## the aqueous oxidation of the Ge-Ge bond of Ge(OH)3-GeH3 (a cluster model of germanium) by HO2⁻, 3 further explicit waters, etchant at 1 mol/L, multistep oxidation
LC-ωPBE-D3(BJ)/SMD//B3LYP-D4 results
remark: this method missed its lab check; the change with temperature is unreliable; ωB97M-V's barriers for Ge and SiGe are far above those from measured etch rates
base-10 logarithm of the per-bond Eyring rate in s⁻¹ at 80 °C and an etchant concentration of 1 mol L⁻¹: -3.8

## Si–Ge bond oxidation by H2O2 in aqueous solution for the Si(OSiH3)3-GeH3 cluster model of SiGe beneath its native oxide, multistep oxidation in 1 M etchant with 3 extra explicit solvent waters
LC-ωPBE-D3(BJ)/SMD//B3LYP-D4 results
remark: this method missed its lab check; the change with temperature is unreliable; ωB97M-V's barriers for Ge and SiGe are far above those from measured etch rates
base-10 logarithm of the per-bond Eyring rate in s⁻¹ at 80 °C and an etchant concentration of 1 mol L⁻¹: -6.0